Computed values

Within optB86b-vdW, Al3In4N7 (R3m, #160) is found to have a directionally averaged hole effective mass (harmonic mean) of 0.360 m0.
Within HSE06 hybrid DFT, K4PdPtS4 (Cm, #8) is found to have a directionally averaged hole effective mass (harmonic mean) of 1.351 m0, a G_VRH of 15.18 GPa, a VRH-averaged elastic modulus E of 40.00 GPa, a highest Γ-point phonon frequency of the simulation cell of 354.6 1/cm, an enthalpy of mixing ΔH_mix from the Cmc21 end members K2PtS2 and K2PdS2 of 0.043 meV/atom and a Poisson's ratio from the Hill-averaged bulk and shear moduli of 0.318.
Within DFT (PBEsol), AsNb4O16Sb3 (P1, #1) (remark: doubtful) is found to have a directionally averaged hole effective mass (harmonic mean) of 1.327 m0.
Within DFT (PBEsol), Y2Sc2InN5 (Immm) is found to have a directionally averaged hole effective mass (harmonic mean) of 0.427 m0, a G_VRH of 123.1 GPa, a VRH-averaged elastic modulus E of 301.9 GPa, a Poisson's ratio from the Hill-averaged bulk and shear moduli of 0.226 and an aggregate compressional wave velocity V_P of 7.682 km s⁻¹.
Within GAM, ordered Cs0.5K0.5S (Imm2, #44) is found to have a directionally averaged hole effective mass (harmonic mean) of 2.486 m0.
Within rMGGAC, CaHMgP (P4/nmm, #129) is found to have a directionally averaged hole effective mass (harmonic mean) of 0.886 m0.
Within DFT-LDA, ClF6K (R-3, #148) is found to have a directionally averaged hole effective mass (harmonic mean) of 3.815 m0.
Within r2SCAN meta-GGA, CN4Si3 (Pm, #6) is found to have a directionally averaged hole effective mass (harmonic mean) of 0.609 m0, a highest Γ-point phonon frequency of the simulation cell of 1101 1/cm and an enthalpy of mixing ΔH_mix from the Pnnm end members CN and SiN of 178.9 meV/atom.
BaGaOP (P3m1, #156) was studied in PBEsol+D3, where its directionally averaged hole effective mass (harmonic mean) equals 0.239 m0.
Al6As2P3Sb (Cm, #8) was studied in TASK, where its directionally averaged hole effective mass (harmonic mean) equals 0.393 m0.
Si5Sn (I-4m2, #119) was studied in r2SCAN meta-GGA, where its directionally averaged hole effective mass (harmonic mean) equals 0.191 m0.
Within DFT (PBEsol), ordered LiTa1.5Nb1.5O8 (C2, #5) is found to have a directionally averaged hole effective mass (harmonic mean) of 1.927 m0, a G_VRH of 60.64 GPa, a VRH-averaged elastic modulus E of 153.3 GPa, a highest Γ-point phonon frequency of the simulation cell of 887.8 1/cm, an enthalpy of mixing ΔH_mix from the C2/c end members LiTa3O8 and LiNb3O8 of 0.414 meV/atom and a Poisson's ratio from the Hill-averaged bulk and shear moduli of 0.264.
Br6CdTh (C2/m, #12) was studied in TASK, where its directionally averaged hole effective mass (harmonic mean) equals 1.978 m0.
Ba2BrClMgS2 (I4mm, #107) was studied in rev-vdW-DF2 (remark: doubtful: the cell isn't fully relaxed), where its directionally averaged hole effective mass (harmonic mean) equals 0.786 m0 and its enthalpy of mixing ΔH_mix from the I4/mmm end members Ba2MgS2Br2 and Ba2MgS2Cl2 equals 0.996 meV/atom.
Within r2SCAN meta-GGA, Se4SnZn2 (I-4, #82) is found to have a directionally averaged hole effective mass (harmonic mean) of 0.314 m0.
ClCs3O4S (P-43m, #215) was studied in DFT (PBEsol) (remark: doubtful), where its directionally averaged hole effective mass (harmonic mean) equals 4.780 m0.
Within LDA+U, BeMg3Se2Te2 (R3m, #160) is found to have a directionally averaged hole effective mass (harmonic mean) of 0.463 m0.
F7HMgSrZn2 (Amm2, #38) was studied in DFT (PBEsol), where its directionally averaged hole effective mass (harmonic mean) equals 1.598 m0 and its highest Γ-point phonon frequency of the simulation cell equals 1240 1/cm.
BGaP2 (Cm, #8) was studied in r2SCAN meta-GGA, where its directionally averaged hole effective mass (harmonic mean) equals 0.331 m0, its G_VRH equals 89.68 GPa, its VRH-averaged elastic modulus E equals 214.1 GPa, its highest Γ-point phonon frequency of the simulation cell equals 714.8 1/cm, its enthalpy of mixing ΔH_mix from the P63mc end members BP and GaP equals 236.9 meV/atom and its Poisson's ratio from the Hill-averaged bulk and shear moduli equals 0.194.
BaInP (P3m1, #156) was studied in DFT (PBEsol), where its directionally averaged hole effective mass (harmonic mean) equals 0.336 m0, its G_VRH equals 21.94 GPa, its VRH-averaged elastic modulus E equals 55.15 GPa, its elastic constant C11 equals 72.31 GPa, its elastic constant C12 equals 18.58 GPa and its elastic constant C13 equals 27.59 GPa.
Cl4SeW (P-1, #2) was studied in rVV10 (remark: doubtful), where its directionally averaged hole effective mass (harmonic mean) equals 1.940 m0.
Sc3In2GaN6 (P2/m) was studied in r2SCAN meta-GGA, where its directionally averaged hole effective mass (harmonic mean) equals 0.539 m0, its G_VRH equals 129.5 GPa, its VRH-averaged elastic modulus E equals 320.0 GPa, its Poisson's ratio from the Hill-averaged bulk and shear moduli equals 0.235 and its aggregate compressional wave velocity V_P equals 7.775 km s⁻¹.
N2RbV (Fd-3m, #227) was studied in SCAN (remark: doubtful), where its directionally averaged hole effective mass (harmonic mean) equals 0.282 m0.
ordered In0.5Al0.5Se (Pnma, #62) was studied in r2SCAN meta-GGA, where its directionally averaged hole effective mass (harmonic mean) equals 1.204 m0.